{"formula": "PbFCl-type NdSF", "case": "S on the F site", "xc": "HSE06", "remark": "4f levels left out", "(-1/+1) thermodynamic transition level above the valence band edge [eV]": 1.03, "(-1/+1) thermodynamic transition level below the conduction band edge [eV]": 1.13}
{"formula": "(110) Y3Mg5 surface", "sg": "No. 65", "case": "2 Mg termination above YMg and, on the other side, YMg termination above YMg and YMg", "xc": "r2SCAN", "averaged surface energy E_surf [J/m²]": 1.02, "mean direction-averaged surface stress (tensile positive) [N/m]": 0.2}
{"formula": "Ba2ZnBi2", "sg": "No. 72", "case": "K atom occupying a Ba lattice site", "xc": "r2SCAN+rVV10 with HSE06 band edges", "(-1/0) thermodynamic transition level above the valence band edge [eV]": 0.01, "(-1/0) thermodynamic transition level below the conduction band edge [eV]": 0.54}
{"formula": "(101) NdAg2Ge2 surface", "sg": "No. 139", "case": "Ag termination above Ge", "xc": "r2SCAN", "electron work function [eV]": 4.56}
{"formula": "(102) YCuOTe surface", "sg": "No. 129", "case": "CuO termination above Te", "xc": "r2SCAN", "position of filled surface states above the valence band edge [eV]": 0.51, "direction-averaged surface stress (tensile positive) [N/m]": 1.0}
{"formula": "1T-ZrS2", "sg": "P-3m1", "xc": "r2SCAN+rVV10", "average volume per atom [Å³ per atom]": 22.9}
{"formula": "Nb0.5Ta0.5ON", "sg": "No. 14", "case": "configurationally random alloy", "xc": "r2SCAN", "formation energy from the elements [eV atom⁻¹]": -2.08}
{"formula": "(310) InAl2N3 surface", "sg": "No. 36", "case": "InAlN2 termination above Al", "xc": "r2SCAN", "E_surf [J/m²]": 2.06}
{"formula": "InSb2S4Cl", "sg": "No. 12", "case": "S on the Cl site, in the growth that favours it most", "xc": "r2SCAN+rVV10 with HSE06 band edges", "defect formation energy at mid-gap [eV]": 0.14}
{"formula": "(021) FeIr2 surface", "sg": "No. 63", "case": "Fe termination above Ir", "xc": "r2SCAN", "μ_loc (topmost Fe atoms) [μB]": 3.17}
{"formula": "Al4SiO8", "sg": "No. 12", "case": "Al vacancy, site 4i at 0.46 0 0.28, in the growth that favours it most", "xc": "r2SCAN with HSE06 band edges", "defect formation energy of the +1 charge state for EF at the valence band edge [eV]": 4.51, "defect formation energy of the -2 charge state for EF at the valence band edge [eV]": 7.67, "defect formation energy of the -3 charge state for EF at the valence band edge [eV]": 11.22}
{"formula": "BaLa2ZnS5", "sg": "No. 140", "case": "neutral Zn vacancy, Zn-rich", "xc": "r2SCAN", "change in net magnetisation [μB]": 0.0}
{"formula": "Nb3Si", "sg": "No. 82", "case": "neutral Si vacancy, Si-rich", "xc": "r2SCAN", "unrelaxed E_form [eV]": 4.38, "change in net magnetisation [μB]": 0.0}
{"formula": "KNbS2", "sg": "No. 194", "case": "Nb vacancy, in the growth that favours it most", "xc": "r2SCAN with HSE06 band edges", "remark": "further charges may be stable", "defect formation energy of the +1 charge state for EF at the valence band edge [eV]": 4.58, "defect formation energy of the 0 charge state for EF at the valence band edge [eV]": 4.37, "defect formation energy of the -1 charge state for EF at the valence band edge [eV]": 4.60, "defect formation energy of the -2 charge state for EF at the valence band edge [eV]": 5.51, "defect formation energy of the -3 charge state for EF at the valence band edge [eV]": 6.97}
{"formula": "HgBeSe2", "sg": "No. 122", "case": "N atom occupying a Se lattice site, in the growth that favours it most", "xc": "r2SCAN with HSE06 band edges", "remark": "further charges may be stable", "defect formation energy at mid-gap [eV]": 2.45}
{"formula": "NiS6F2", "sg": "No. 12", "xc": "r2SCAN+rVV10", "overall nucleus-to-nucleus thickness of the 2D sheet [angstrom]": 3.36, "stacking period per layer in the parent crystal [angstrom]": 5.35, "shortest distance between atoms in adjacent layers [angstrom]": 2.97}